{"formula": "tetragonal CuPt2ScO6", "sg": "P42/nnm, no. 134", "xc": "r2SCAN meta-GGA", "volume [Å³/atom]": 11.7}
{"formula": "orthorhombic AlVO(BO3)", "sg": "Pnma, no. 62", "xc": "r²SCAN+U", "volume [Å³/atom]": 9.1}
{"formula": "trigonal AgAl3O5", "sg": "P-3m1, no. 164", "xc": "r2SCAN meta-GGA", "volume [Å³/atom]": 10.0}
{"formula": "orthorhombic MnRhO2(SeO3)", "sg": "Pna21, no. 33", "xc": "r²SCAN+U+rVV10", "volume [Å³/atom]": 11.2}
{"formula": "rhombohedral YBi2SbTe6", "sg": "R3m, no. 160", "xc": "r²SCAN+rVV10", "volume [Å³/atom]": 34.2}
{"formula": "Mg3NTe2", "sg": "I4/mmm", "xc": "r²SCAN+rVV10", "volume [Å³/atom]": 21.9}
{"formula": "Y3RuSb6", "sg": "P21", "xc": "r²SCAN+rVV10", "volume [Å³/atom]": 27.1}
{"formula": "orthorhombic Cr3Ni3Pd", "sg": "Cmcm, no. 63", "xc": "r2SCAN meta-GGA", "volume [Å³/atom]": 12.3}